First-principles data

When the recoil ejection of OH from the surface of 2×1 reconstructed Si0.5Ge0.5(100) surface, each dimer atom bearing one H, with O added at a density of 13.1 per square nanometre (individual trajectory after a 7.268 eV surface-normal kick toward the vacuum on OH as a whole, linked to the slab by 1 O–Si bond, its O located 0.26 Å below the uppermost atom, 1.22 nm² cell at 0 K) is calculated with r2SCAN molecular dynamics, the OH restoring force (t = 6.23 fs) is 4.76 eV/Å, the OH restoring force (t = 13.83 fs) is 3.59 eV/Å, the OH restoring force (t = 22.8 fs) is 1.88 eV/Å, the OH restoring force (t = 34.8 fs) is 0.84 eV/Å, the OH restoring force (t = 49.8 fs) is 0.31 eV/Å and the OH restoring force (t = 66.3 fs) is 0.21 eV/Å. When a 6-layer stack of WSe2 in AbA BcB CaC AbA CaC BcB stacking (sites labeled bottom to top, uppercase for anions and lowercase for cations) is calculated with rev-vdW-DF2 (remark: not checked against measurements), the valence band maximum with respect to the top-surface vacuum level is -5.010 eV and the conduction band edge E_c relative to the vacuum level on the upper side is -3.995 eV. We ran ωB97M-V//ωB97X-D3(BJ) on the product complex of the gas-phase silylation InF3 + SiHCl3 → In(SiCl3)F2 + HF (singlet) (remark: not checked against measurements) and found that its relative enthalpy at 298 K (vs. separated reactants) is -60.5 kJ/mol. When the intermediate in the aqueous cleavage of the Si-O bond of Si(OH)3-OSi(OH)3 (a cluster model of SiO2) by H3PO4 (6 further explicit waters, etchant at 1 mol/L, associative path; at this point: adduct) is calculated with ωB97M-V/SMD//B3LYP-D4, the Wiberg bond index of the Si–O bond to the leaving group is 0.66, the IAO charge on the central Si atom is 1.87 e and the IAO partial charge of the leaving oxygen atom is -1.02 e. When the reaction Zr* + 4 F* + H2O(g) → Zr vacancy + ZrF3(OH)(g) + HF(g) at a top Zr atom (originally bonded to 6 F; already out on the surface, 6.4 Å from its lattice site) on fluorinated m-ZrO2(-111) with 18.0 F/nm² (for a reconstructed variant of the surface, lateral cell area 1.33 nm²) is calculated with ωB97M-V//r2SCAN+rVV10 (remark: r2SCAN+rVV10 missed its lab check on which materials etch; the surface has many rebuilt forms, and lower ones may exist; the surface is metastable, as it has a lower form), the ΔE_rxn per atom removed (overall reaction) is 3.01 eV. We ran HSE06 on Pt on Si's site near the interface of SiO2 on Si(001) (model 3) (3.4 angstroms inside the silicon from interface 1) (remark: one site in one model; one charge is only metastable) and found that its thermodynamic transition level ε(+1/0) relative to the Si valence band maximum is -0.20 eV and its thermodynamic transition level ε(-1/-2) relative to the Si valence band maximum is 1.34 eV. We ran ωB97M-V//ωB97X-D3(BJ) (ωB97X-V for some structures) on the reactant complex of the gas-phase protonolysis Ni(acac)2 + HN(CH3)2 → Ni(N(CH3)2)(acac) + Hacac (triplet; Hacac: acetylacetone (enol), acac: acetylacetonate) (remark: not checked against measurements; a ground state's spin is unsure) and found that its relative enthalpy at 298 K (vs. separated reactants) is -97.4 kJ/mol. We ran r2SCAN on an O atom (bonded to 3 Ga at 1.87 to 2.02 Å) in amorphous-phase Ga2O3 (no defects, quench #5) (remark: such values missed their lab check; a learned potential made the glass; the sign means little, as η is near 1) and found that its C_Q (e²qQ/h) of ¹⁷O is -3.01 MHz and its η (EFG) is 0.95. We ran r2SCAN+rVV10 on h-BN-like ZnO with 8.33% Ca substitution on the cation sublattice, layers constrained to be planar (-1% biaxial strain relative to the wurtzite phase's (0001) plane, one Zn44Ca4O48 SQS cell) (remark: the same calculation in HSE06 missed its lab check) and found that its theoretical bandgap energy (counting any defect levels) is 1.85 eV. We ran HSE06 + one-dimensional multiphonon theory on a pair made of a carbon interstitial and a substitutional platinum atom in Si-I (total magnetic moment 1 μB for q = +1 and 0 μB for q = 0, metastable configuration at q = 0) (remark: the same atoms are lower as another defect; a lower electronic state was found; other routes probably dominate; such values missed their lab check badly, and real capture can be far faster) and found that its direct multiphonon hole capture cross-section at 300 K, charge state 0 is 1.7e-19 cm², its direct multiphonon hole capture cross-section at 150 K, charge state 0 is 2.2e-20 cm², its direct multiphonon hole capture cross-section at 450 K, charge state 0 is 7.1e-19 cm², its hole capture coefficient C_p at 300 K by direct multiphonon capture, initial charge state 0 is 2.6e-12 cm³/s and its local Arrhenius activation energy of the cross-section for capturing a hole at charge 0, near 300 K is 0.09 eV. When the band of the wag of CH2 bonded to two C (mixed with the bend of CH bonded to two C and Ir; C-C stretch of CH2 bonded to two C; the higher in wavenumber of 2 such; one mode per cell) at the reacting site after the step O-H* + Ir(MeCp)(chd) → O-Ir(chd)* + MeCpH (chd = 1,3-cyclohexadiene) on α-cristobalite SiO2(101) with 4.9 single silanols per nm² (1.6 nm² cell) is calculated with PBEsol (remark: such values missed their lab check in r2SCAN+rVV10; the product may have lower forms), the vibrational frequency in the harmonic approximation is 1304 cm⁻¹. We ran harmonic transition-state theory on RPBE//rev-vdW-DF2 on the reaction AlH3(N(CH3)3)* → AlH2(N(CH3)3)* + H* on Al-terminated Al3Ti(110) precovered with 17.1 Al per nm² (1.4 nm² surface supercell) (remark: the saddle has no imaginary mode on a rigid slab; may be too fast, as any rise to the separated fragments isn't counted) and found that its lg(k_fwd/s⁻¹) at 200 °C is 11.0, its lg(k_fwd/s⁻¹) at 300 °C is 11.4, its lg(k_fwd/s⁻¹) at 400 °C is 11.7 and its log10 of the fraction of gas-phase collisions with the surface that lead to reaction at 300 °C is -5.3. When the aqueous conversion of [Zn(NO3)3(H2O)3]⁻ (octahedral, singlet, ligand bound by 3 O) to [Zn(NO3)3(H2O)]⁻ (octahedral, singlet, ligand bound by 5 O) (balanced by liquid water; ligand, in any protonation state: nitrate) is calculated with LC-ωPBE-D3(BJ)/SMD//B3LYP-D4 with no outer waters (remark: not checked against measurements), the standard-state Gibbs free energy change (25 °C) is -14.0 kJ/mol. We ran r2SCAN on an O atom (bonded to 1 In, 1 Ga and 1 Zn; 3.20 Å from the defect) at an O vacancy holding one H (charge -1; as H on metal; the missing O was bonded to 2 Ga and 1 Zn; nearest metals Ga at 1.5 Å, Ga at 1.6 Å, Zn at 2.0 Å, Ga at 3.5 Å and Zn at 3.5 Å) in a-In–Ga–Zn–O with cation ratio In:Ga:Zn = 1:3:2 (remark: not checked against measurements; a learned potential made the glass; metals trap two of the electrons, and in HSE06 such forms are almost never as stable as charge +1; without the cell's charged background, about 0.2 eV higher per unit of positive charge; with the core hole its sign may differ) and found that its O 1s XPS binding energy shift (initial-state approximation) referenced to the mean of all O sites in the defect-free film is -0.55 eV and its O 1s binding energy shift without final-state effects, relative to the same atom in the absence of the defect is -0.03 eV. When the surface reaction AlCl3(ads) → AlCl2(ads) + Cl(ads) on Al/Sc-terminated Al3Sc(111) initially covered with N(CH3)2 at 4.3 per nm² (1.16 nm² surface supercell) is calculated with harmonic transition-state theory on rev-vdW-DF2 (remark: this method missed its lab check on clean surfaces' barriers; the saddle has no imaginary mode on a rigid slab; the surface itself rearranges; may be too fast, as any rise to the separated fragments isn't counted), the log10 of the probability of reaction per impinging gas molecule at 300 °C, provided the layer does not block it is 0.0. When the surface step NiCl2* + H* → NiCl* + HCl* on the Si-terminated NiSi2(111) surface carrying 7.8 preadsorbed H per nm² (1.15 nm² surface supercell) is calculated with r2SCAN+rVV10//rev-vdW-DF2 (remark: the same calculation in rev-vdW-DF2 missed its lab check on clean surfaces' barriers; the layer rearranges into a higher form than its reference, and a lower one may exist), the transition-state energy relative to that on the clean surface, both referenced to the gas phase is 0.57 eV. We ran HSE06 on vanadium (V, which isn't a vacancy) on Sn's site in rutile SnO2 [P42/mnm] (charge 0, spin 1/2, about D2h symmetry, nucleus: Sn with 6 O at 2.06 to 2.08 Å, 3.7 Å from the atom with the most spin, mean of 4 alike) (remark: the isotropic part lacks core polarization) and found that its ¹¹⁹Sn isotropic hyperfine parameter is -80.3 MHz and its anisotropic ¹¹⁹Sn hyperfine coupling constant b (A∥ = a + 2b) is -2.98 MHz. When Ru(CO)4* dissociation into Ru(CO)3* and CO* on Ru(0001) is calculated with harmonic transition-state theory on RPBE//rev-vdW-DF2 (remark: a ligand is bound by another atom than usual; it probably has a faster way to split; an earlier saddle may be higher), the lg(k_fwd/s⁻¹) at 200 °C is 13.0, the lg(k_fwd/s⁻¹) at 300 °C is 13.1, the lg(k_fwd/s⁻¹) at 400 °C is 13.1 and the base-10 logarithm of the per-site reverse rate constant in s⁻¹ at 300 °C and unit coverages is 6.1. We ran r2SCAN+rVV10 on the band of the in-plane vibration of H bonded to three Mo (the lower in wavenumber of 2 such; one mode per cell) at the reacting site before the step OMe* + H* → MeOH (earlier: MeOH dissociates at a bond to H) on bare Mo(110) surface (1.1 nm² supercell) (remark: not checked against measurements) and found that its per-cell infrared absorption intensity for light polarized normal to the surface is 0.0 km/mol. When In_Ga-substituted α-Ga2O3 (R-3c) at an In fraction of 1.56% on the Ga site, 6.5×10²⁰ cm⁻³ (periodic dopants in charge state q = 0, undoped lattice parameters from r2SCAN, w/o SOC) is calculated with TASK on r2SCAN geometries (remark: not checked against measurements), the dopant scattering strength for electrons 1.04 eV from the band edge at scattering vector 0.59 Å⁻¹, as rms matrix element times cell volume is 27 eV Å³. We ran RPBE on rescaled r2SCAN geometries on B trapped at a vacancy of Al in Ru2Al3 [I4/mmm] (the lowest of the inequivalent Al sites) (remark: not checked against measurements) and found that its log10 of the vacancy-to-host-atom ratio at which half of the boron is trapped at 100 °C is -36.8, its log10 of the vacancy-to-host-atom ratio at which half of the boron is trapped at 400 °C is -20.7 and its log10 of the vacancy-to-host-atom ratio at which half of the boron is trapped at 800 °C is -13.3. When a Ga atom (bonded to 4 O and 1 H; to 4 O without the defect; 1.68 Å from the defect) at an O vacancy holding one H (charge +1; as H on metal; the missing O was bonded to 2 Ga and 1 Zn; nearest metals Zn at 1.6 Å, Ga at 1.7 Å, Ga at 3.1 Å, Ga at 3.1 Å and Ga at 3.3 Å) in amorphous In-Ga-Zn oxide (In:Ga:Zn = 1:4:1) is calculated with LAK on r2SCAN geometries (remark: such values missed their lab check; a learned potential made the glass), the C_Q (e²qQ/h) of ⁷¹Ga is 11.4 MHz. When the transition state in the aqueous cleavage of the Si-O bond of SiH(CH3)2-OSiH3 (a cluster model of a silylated oxide or low-k film) by HF with H3O⁺ (3 further explicit waters, etchant at 1 mol/L, its parts already together, direct path with no adduct; at this point: Si-F forms, Si-O breaks and 2 H transfers) is calculated with B3LYP-D4/C-PCM, the distance between the central Si and the leaving O is 1.846 angstrom, the unsigned wavenumber of the imaginary mode is 205 cm⁻¹, the silicon–fluorine separation along the forming bond is 2.020 angstrom and the angle of the bond being formed to the leaving-group bond is 172 °. We ran B3LYP-D4/C-PCM with no outer waters on [Ti(C3H2O4)2(OH)2]²⁻ dissolved in water (octahedral, singlet, ligand bound by 4 carboxyl O; ligand, in any protonation state: malonate) and found that its O–H bond length of the H with the most positive partial charge is 0.969 angstrom, its zero-point energy correction is 352.1 kJ/mol and its CN(Ti) is 6.